Computed values

When ordered Ba0.25Sr0.75Te (space group Cmmm) is calculated with PBEsol (remark: doubtful), the electron effective mass is 0.34 m_e.

When P1 Ru1 Se1 (space group P21/c) (+1.5% biaxial strain parallel to (001)) is calculated with TASK, the calculated smallest direct gap is 0.979 eV.

When NaYF4 (β, fluorite structure, Fm-3m) is measured, the density is 3.87 g/cm³ (298 K). We ran r2SCAN on NaYF4 (space group P4/mmm) and found that its lattice constant a is 3.786 Å, its lattice constant c is 5.432 Å, its density is 4.008 g/cm³ and its mean distance to the nearest neighbour is 2.296 Å.

When S3 Sc2 (space group R-3c) is calculated with PBEsol (remark: without LO-TO splitting), the highest zone-center phonon is 344 cm-1.

When Ga2 Ge1 Te1 (space group I-42d) is calculated with PET-OMat-S (machine-learned potential), the shear modulus (Hill average) is 26.03 GPa, the Young's modulus (Hill average) is 64.40 GPa, the elastic constant C11 is 64.89 GPa, the elastic constant C12 is 29.68 GPa, the elastic constant C13 is 28.25 GPa and the elastic constant C33 is 65.41 GPa.

When As1 Bi1 Se3 (space group R3m) is calculated with BLYP+D3(BJ) (remark: without LO-TO splitting), the highest zone-center phonon is 217 cm-1.

When MoPdNi2Ge2 (space group P4mm) is calculated with AM05, the density of states within about 0.2 eV of the Fermi level is 0.860 states/eV per atom.

We ran HSE06 on Au2Ga2Se3Te (space group C2) and found that its lowest optical phonon at the zone centre (negative if imaginary) is 12.33 cm⁻¹.